intermetallic ScHfFe₄ (space group No. 216) | DFT-r2SCAN | C_abs/V of a small sphere in water (400–700 nm): 14 μm²/μm³ | C_abs/V of a small sphere in water (700–1350 nm): 4.1 μm²/μm³
LaCdAsO (space group No. 129) | DFT-r2SCAN | hole effective mass in the ab plane: 0.33 m0 | c-axis hole mass m_h,c: 1.6 m0
La2MgIr4Sn3 (space group P-4m2) | DFT-r2SCAN | ε″ (interband, 3 eV): 12 | ε″ (interband, 5 eV): 7.5
intermetallic Mn₅Ga (space group No. 65) | DFT-r2SCAN | plasma frequency: 3.85 eV | √⟨v_F²⟩: 4.08 ×10⁵ m/s | product of electrical resistivity ρ and carrier mean free path λ: 14.2 ×10⁻¹⁶ Ω m² | minimum plasma frequency: 2.79 eV | largest principal plasma frequency: 4.30 eV | electrical resistivity times electron mean free path (ρ·λ) for transport along the best axis: 11.3 ×10⁻¹⁶ Ω m²
K₄HgAs₂ (potassium mercury arsenide) (space group No. 166) | r²SCAN+rVV10 | electron DOS effective mass: 0.28 m0 | N_C (300 K): 3.8e+18 per cm³ | ΔE to next CB: 1.75 eV | m_h*: 3.6 m0 | valence band DOS mass: 8.8 m0 | valence band effective density of states N_v at 300 K: 6.6e+20 per cm³
LaIBr₂ (space group No. 63) | r²SCAN+rVV10 | energy separation ΔE to the next valence band: 0.23 eV
CsBeNpTe₃ (cesium beryllium neptunium telluride) (space group No. 11) | r²SCAN+rVV10 | shortest Be–Te distance: 2.42 Å | shortest Np–Te distance: 3.13 Å | shortest Cs–Te distance: 3.78 Å
CoCrO4·H2O (space group C2/c) | r²SCAN+U | hole effective mass along the b axis: 2.8 m0 | hole effective mass at 8° from the normal to the bc plane: 3.8 m0 | m_h at 8° to [001]: 4.7 m0